{"formula": "thermal ABC-type ALD of TiN (A = Ti(CH3)Cl3, B = NH3, C = H2) on N/Ti-terminated TiN(100)", "case": "doses: 10 Pa for 2 s then 100 Pa for 10 s then 100 Pa for 10 s, with 5 s purges", "xc": "a mean-field microkinetic model on optB88-vdW//rev-vdW-DF2 (worse than guessing on published processes)", "remark": "this model missed its lab check; the model lacks some of a nitride's states, so a lack of growth may be false; growth from the precursor alone may be false; the model has no sink for the precursor's carbon, so any that stays limits growth; self-limited growth", "net N growth per cycle (400 °C) [atoms/nm²]": 1.4, "net Ti growth per cycle (400 °C) [atoms/nm²]": 1.4}
{"formula": "thermal ALD of TaN on N-terminated ε-TaN(10-11) from Ta(N(CH3)2)5, then (CH3)3CNH2", "case": "doses: 10 Pa for 2 s then 100 Pa for 10 s, with 5 s purges", "xc": "a mean-field microkinetic model on r2SCAN+rVV10//rev-vdW-DF2 (worse than guessing on published processes)", "remark": "this model missed its lab check; the model lacks some of a nitride's states, so a lack of growth may be false; the model has no sink for the precursor's carbon, so any that stays limits growth; no growth of TaN; that may be false, as this functional puts deposition too far uphill", "net N growth per cycle (100 °C) [atoms/nm²]": 0.00, "net Ta growth per cycle (100 °C) [atoms/nm²]": 0.00}